With r2SCAN+rVV10, we obtain for melt-quenched amorphous La13.7Hf13.1Ta7.6O65.6 (remark: a learned potential made the glass) a density ρ of 7.954 g cm⁻³, a Young's modulus of 106 GPa, a mean number of nearest neighbours around a cation of 6.68, a mean bond distance of 2.261 angstrom and an E_form of -3.63 eV per atom.
With r2SCAN with HSE06's shift, we obtain for melt-quenched amorphous Ta17.3Bi9.4Pb8O65.3 (remark: a learned potential made the glass) a theoretical Tauc bandgap E_g of 4.11 eV and an index of refraction (n) for 633 nm light of 2.182.
With r2SCAN+D3, we obtain for melt-quenched amorphous silicon-sulfur (15 at.% Si and 85 at.% S) (remark: a learned potential made the glass) a theoretical bandgap without tail states of 2.63 eV.
With r2SCAN with HSE06's shift, we obtain for melt-quenched amorphous gallium-indium-selenium (25 at.% Ga, 15 at.% In and 60 at.% Se) (remark: a learned potential made the glass) an index of refraction (n) for 1550 nm light of 2.642.
With r2SCAN with HSE06's shift, we obtain for amorphous Ge16As5Te40Se39 (remark: a learned potential made the glass; this method failed a lab check: Tauc gap, between like materials) a theoretical Tauc bandgap E_g of 1.04 eV.
Calculations on amorphous Co62B23Mo15 with DFT-r2SCAN (remark: a learned potential made the glass) yield a density ρ of 8.624 g cm⁻³, a ⟨CN⟩ of 12.1, a mean bond distance of 2.446 angstrom and an E_form of 0.0349 eV per atom.
Calculations on melt-quenched amorphous B16.4Al12.6Si9.2O61.8 with r2SCAN+rVV10 (remark: a learned potential made the glass) yield a density ρ of 2.358 g cm⁻³, a Young's modulus of 61.3 GPa, a mean number of nearest neighbours around a cation of 3.73, a mean bond distance of 1.603 angstrom and an E_form of -2.82 eV per atom.
Calculations on melt-quenched amorphous antimony-selenium (46 at.% Sb and 54 at.% Se) with r2SCAN with HSE06's shift (remark: a learned potential made the glass; this method failed a lab check: Tauc gap, between like materials) yield a theoretical Tauc bandgap E_g of 1.01 eV.